B2* → 2 B* on Co/Si-terminated CoSi(100) by harmonic transition-state theory on RPBE//rev-vdW-DF2 (remark: the surface itself rearranges; the saddle has no imaginary mode on a rigid slab) -> base-10 logarithm of the forward reaction rate constant in s⁻¹ at 200 °C -6.4, base-10 logarithm of the forward reaction rate constant in s⁻¹ at 300 °C -2.9, base-10 logarithm of the forward reaction rate constant in s⁻¹ at 400 °C -0.5
4H-SiC (space group P63mc), Re on Si's site, 4H polytype, charge 0, spin 1/2, on the hexagonal site of Si, about Cs symmetry by HSE06 (remark: a mean over unlike nuclei or directions) -> net spin magnetization summed over all C sites 0.12 electrons, net spin magnetization summed over all Re sites 0.74 electrons, net spin magnetization summed over all Si sites 0.14 electrons
cubic La₂O₃, interstitial Ar by DD-RSH-CAM -> minimum Ar–O interatomic distance in charge state 0 2.76 angstrom, minimum Ar–O interatomic distance in charge state -1 2.74 angstrom
amorphous-phase Ga₂O₃, O atom (neighbours Ga at 1.86 Å (which has 4 O), Ga at 1.91 Å (4 O), Ga at 2.06 Å (4 O); 5.71 Å from the defect) at an O vacancy holding one H (charge 0; as H on metal; the missing O was bonded to 3 Ga; nearest metals Ga at 1.5 Å, Ga at 2.0 Å, Ga at 3.0 Å, Ga at 3.2 Å and Ga at 3.3 Å) by r2SCAN (remark: not checked against measurements; a learned potential made the glass; this form is never the stable one in HSE06) -> ¹⁷O isotropic hyperfine coupling constant -189 MHz, ¹⁷O hyperfine coupling A_xx (smallest-magnitude principal value) -175 MHz, intermediate-magnitude principal component of the oxygen-17 hyperfine interaction -176 MHz, largest-magnitude ¹⁷O A-tensor principal component -214 MHz
(011̄2) face of α-AlF₃ after addition of one AlF₃ formula unit, reaction Al(acnac)3* → Al(acnac)3(g) (acnac = 4-iminopent-2-en-2-olate) at the added Al atom (originally bonded to 5 F), surface unit cell of 1.92 nm² by r2SCAN+rVV10 (remark: not checked against measurements; a state may be metastable; crowded by its periodic images) -> E_des of the etch product 4.46 eV
ZrSiO₄ (space group I4₁/amd, no. 141), La incorporated on the Zr sublattice next to N incorporated on the O sublattice, charge 0, spin 1, about Cs symmetry, nucleus: La with 7 O at 2.30 to 2.47 Å and 1 N at 2.67 Å, part of the defect, 2.67 Å from the atom with the most spin by DD-PBE0 on HSE06 geometries (remark: the ground state is unsure) -> N↑ − N↓ in the atom's Voronoi cell 0.024 electrons
RhSi (space group P2₁3, no. 198), B20 structure, loaded in tension along [111] under uniaxial stress by PBEsol -> true tensile stress σ at ε = 15% 20.2 GPa, true tensile stress σ at ε = 17.5% 20.4 GPa, true tensile stress σ at ε = 20% 20.5 GPa, true tensile stress σ at ε = 22.5% 20.7 GPa, true tensile stress σ at ε = 25% 20.8 GPa, true tensile stress σ at ε = 27.5% 20.6 GPa
Ag at the Σ = 9 (221)[11̄0] symmetric tilt grain boundary in fcc Rh, sitting substitutionally on Rh positions, solute excess counted as 1.15 solute atoms per nm² by LAK + Landauer transport (remark: the same calculation in r2SCAN missed its lab check on pure metals' clean boundaries; may not be converged) -> added area-specific resistance vs. the undoped boundary 0.029 fΩ m², AR 0.425 fΩ m², mean probability of electron backscattering at the interface 49.2 %, Landauer conductance divided by cross-sectional area 1.156 ×10¹⁵ S/m²
rhombohedral BaTiO3 (space group R3m), Gd on Ti's site by HSE06 (remark: not checked against measurements) -> upper limit of the stable charge-state range 1 e, lowest stable charge state -1 e
wurtzite GaN (space group P6₃mc, no. 186), interstitial H next to a native N interstitial, overall spin moment 0 μB when the defect charge is +2, 1 μB when it is +1 by HISS (remark: the pair isn't bound at some charges; such values missed their lab check) -> E_rel (q = +2, from the q = +1 geometry) 0.98 eV, Huang–Rhys factor in charge state +2, starting from the geometry of charge state +1 30, ħω_eff, charge state q = +2, along the +2/+1 configuration coordinate 30 meV, E_rel (q = +1, from the q = +2 geometry) 1.31 eV, Huang–Rhys factor in charge state +1, starting from the geometry of charge state +2 30, ħω_eff, charge state q = +1, along the +2/+1 configuration coordinate 41 meV
alpha-quartz SiO2 (space group P3221), Ag on Si's site, charge +1, spin 1, about C1 symmetry, nucleus: O with 2 Si at 1.60 to 1.62 Å, 5.35 Å from the atom with the most spin by HSE06 (remark: a lower, rearranged state exists; may be spin-contaminated) -> isotropic ¹⁷O HFCC -0.85 MHz, anisotropic part b of the ¹⁷O hyperfine interaction (A∥ = a_iso + 2b) -5.41 MHz, ¹⁷O C_Q -5.13 MHz, asymmetry parameter η 0.53, N↑ − N↓ in the atom's Voronoi cell 0.057 electrons, net s-electron spin within the atom's projector augmented-wave sphere 0.001 electrons
a single Cr adatom on monolayer WS2 by transition-state theory on HSE06//r2SCAN+rVV10 with r2SCAN+rVV10's prefactor (remark: the same calculation in r2SCAN+rVV10 missed its lab check on barriers; only a scale, as the barrier is under 3 kT) -> hopping rate per path in the easiest direction at 100 °C 3.4e+11 s⁻¹, hopping rate per path in the easiest direction at 250 °C 7e+11 s⁻¹, hopping rate per path in the easiest direction at 400 °C 1e+12 s⁻¹